Simulation summary

[PBE0] monoclinic HfO2 in P2_1/c, monoclinic, pair made of S at the O position and F at the O position (remark: a level of F_O–S_O may be missing): binding energy Eb (positive means attraction) for F(O)[+1] + S(O)[+2] ⇌ (F(O)–S(O))[+3] = -0.12 eV, binding energy Eb (positive means attraction) for F(O)[+1] + S(O)[0] ⇌ (F(O)–S(O))[+1] = 0.29 eV, binding energy Eb (positive means attraction) for F(O)[0] + S(O)[−1] ⇌ (F(O)–S(O))[−1] = 0.72 eV